## VNi₂ [#71], on the lattice of MoNi2
r2SCAN meta-GGA results
density of states within about 0.2 eV of the Fermi energy: 0.935 states/eV per atom
average Fermi velocity: 3.251 10⁵ m/s
Drude ħω_p (rms average over x, y and z): 5.051 eV
(ρλ)_avg over directions: 7.012 10⁻¹⁶ Ω m²

## K₃ZnF₆ [#2], +3% biaxial strain in the (001) plane, other dimensions held
r2SCAN+D3(BJ) results
remark: doubtful: a missing or small moment may come from starting with too little spin, or none
density of states within about 0.2 eV of the Fermi energy: 1.029 states/eV per atom

## MnSnAl [#131]
DFT (PBEsol) results
density of states within about 0.2 eV of the Fermi energy: 0.679 states/eV per atom
spin polarization near the Fermi level: -1.01 %
G_Hill: 61.05 GPa
Hill-averaged Young's modulus: 150.8 GPa
elastic modulus C11: 194.2 GPa
elastic modulus C12: 1.03 GPa

## CdCo3O4 [R3m]
DFT (PBEsol) results
remark: not the ground state
density of states within about 0.2 eV of the Fermi energy: 0.873 states/eV per atom
spin polarization near the Fermi level: -60.72 %
largest atomic spin magnetic moment: 2.382 μ_B

## MgTa₂C [#194]
r2SCAN-L results
density of states within about 0.2 eV of the Fermi energy: 0.349 states/eV per atom

## TaTi₃C₂ [#6]
r2SCAN meta-GGA results
density of states within about 0.2 eV of the Fermi energy: 0.688 states/eV per atom
Drude ħω_p (rms average over x, y and z): 4.063 eV
(ρλ)_avg over directions: 10.72 10⁻¹⁶ Ω m²

## Zr3Te [P4/mmm]
MS0 results
density of states within about 0.2 eV of the Fermi energy: 1.210 states/eV per atom

## YCu₅Sb [#123], on the lattice of YPd5Sb
v2-sregTM results
density of states within about 0.2 eV of the Fermi energy: 0.530 states/eV per atom

## CdSn2As2 [R-3m]
DFT-LDA results
density of states within about 0.2 eV of the Fermi energy: 0.290 states/eV per atom

## La2InSi2 [Immm]
MS0 results
density of states within about 0.2 eV of the Fermi energy: 0.588 states/eV per atom

## Ge₂Si₃C₃ [#156], +3% shear strain between [11-20] and [1-100]
HSE06 hybrid DFT results
density of states within about 0.2 eV of the Fermi energy: 0.204 states/eV per atom
energy relative to the unstrained structure: 4.612 meV atom⁻¹
shear stress τ: 3.586 GPa

## SrScSb [#129]
HSE06 hybrid DFT results
density of states within about 0.2 eV of the Fermi energy: 0.550 states/eV per atom

## Cd₃Pt₄Hg [#139], on the lattice of Cd3Pt4Zn
optB88-vdW results
density of states within about 0.2 eV of the Fermi energy: 0.236 states/eV per atom

## Ta₂Ru₂CN₃ [#25]
HSE12s results
density of states within about 0.2 eV of the Fermi energy: 0.286 states/eV per atom

## AlRuAs [P4/nmm]
r2SCAN meta-GGA results
density of states within about 0.2 eV of the Fermi energy: 0.279 states/eV per atom
Drude ħω_p (rms average over x, y and z): 3.006 eV
intraband plasma energy for polarisation parallel to the basal plane: 2.484 eV
ħω_p,c: 3.843 eV
(ρλ)_avg over directions: 32.72 10⁻¹⁶ Ω m²
product of resistivity and electron mean free path in the ab plane: 38.96 10⁻¹⁶ Ω m²

## Ta₂VC₃ [#164]
r2SCAN meta-GGA results
density of states within about 0.2 eV of the Fermi energy: 0.385 states/eV per atom
Drude ħω_p (rms average over x, y and z): 5.471 eV
intraband plasma energy for polarisation parallel to the basal plane: 5.523 eV
ħω_p,c: 5.365 eV
(ρλ)_avg over directions: 9.280 10⁻¹⁶ Ω m²
product of resistivity and electron mean free path in the ab plane: 9.006 10⁻¹⁶ Ω m²

## LaFeO₃ [#74]
r2SCAN meta-GGA results
density of states within about 0.2 eV of the Fermi energy: 0.171 states/eV per atom
spin polarization near the Fermi level: -21.65 %
largest atomic spin magnetic moment: 4.032 μ_B
lab value: LaFeO3 (Pnma): ordered moment = 4.6 μB (for Fe)

## ZnCu₂ [#227]
r2SCAN meta-GGA results
density of states within about 0.2 eV of the Fermi energy: 0.367 states/eV per atom

## PtLiAgSb [F-43m]
DFT-LDA results
density of states within about 0.2 eV of the Fermi energy: 0.290 states/eV per atom
average Fermi velocity: 8.370 10⁵ m/s

## LaIr2In2 [I4/mmm]
vdW-DF results
density of states within about 0.2 eV of the Fermi energy: 0.548 states/eV per atom

## Ag₅Pd [#189]
r2SCAN meta-GGA results
density of states within about 0.2 eV of the Fermi energy: 0.263 states/eV per atom

## Ni4AuIn3 [P4/mmm]
OFR2 results
density of states within about 0.2 eV of the Fermi energy: 0.536 states/eV per atom

## Ti₂WB₂ [#127]
vdW-DF-cx results
density of states within about 0.2 eV of the Fermi energy: 0.456 states/eV per atom

## SrCu2 [P6/mmm]
DFT-LDA results
density of states within about 0.2 eV of the Fermi energy: 0.370 states/eV per atom
average Fermi velocity: 6.908 10⁵ m/s
G_Hill: 28.58 GPa
Hill-averaged Young's modulus: 74.17 GPa
elastic modulus C11: 112.7 GPa
elastic modulus C12: 58.09 GPa